Q: What does r2SCAN meta-GGA give for Ag4RhF7 in F-43m?
A: The r2SCAN gap without SOC is 0.70 eV.

Q: What does r2SCAN meta-GGA give for xenotime-type ScAsO4?
A: The r2SCAN gap without SOC is 4.70 eV.

Q: What does r2SCAN meta-GGA give for triclinic LiC5H3O2N4·2H2O in No. 1?
A: The r2SCAN gap without SOC is 3.52 eV.

Q: What does r2SCAN meta-GGA give for triclinic C8H16BaN4O9S2 in No. 2?
A: The r2SCAN gap without SOC is 3.21 eV.

Task: estimate the r2SCAN meta-GGA result for rhombohedral ScTlNa2Br6 in No. 146.
Answer: r2SCAN gap without SOC 3.15 eV

Task: estimate the r2SCAN meta-GGA result for orthorhombic SrSeO4 in No. 63.
Answer: r2SCAN gap without SOC 4.68 eV

Q: What does r2SCAN meta-GGA give for rhombohedral CdNa3K3Br8 in No. 166?
A: The r2SCAN gap without SOC is 4.00 eV.

Task: estimate the r2SCAN meta-GGA result for monoclinic SnBS3 in No. 14.
Answer: r2SCAN gap without SOC 1.98 eV

Q: What does r2SCAN meta-GGA give for monoclinic C11H21NO7 in No. 4?
A: The r2SCAN gap without SOC is 4.12 eV.

Task: estimate the r2SCAN meta-GGA result for orthorhombic Li6NI2F in No. 59.
Answer: r2SCAN gap without SOC 2.62 eV

Task: estimate the r2SCAN meta-GGA result for Na2Zn2TeO6 in C2/m.
Answer: r2SCAN gap without SOC 2.69 eV

Task: estimate the r2SCAN meta-GGA result for BaAuScSe3 in Cmcm.
Answer: r2SCAN gap without SOC 1.11 eV

Task: estimate the r2SCAN meta-GGA result for KZn(CO3)F in P-6c2.
Answer: r2SCAN gap without SOC 4.85 eV

Task: estimate the r2SCAN meta-GGA result for monoclinic C15H17N3O4S in No. 4.
Answer: r2SCAN gap without SOC 2.94 eV

Q: What does r2SCAN meta-GGA give for triclinic C17H14NOP in No. 2?
A: The r2SCAN gap without SOC is 2.88 eV.

Q: What does r2SCAN meta-GGA give for orthorhombic CBr3F in No. 62?
A: The r2SCAN gap without SOC is 3.59 eV.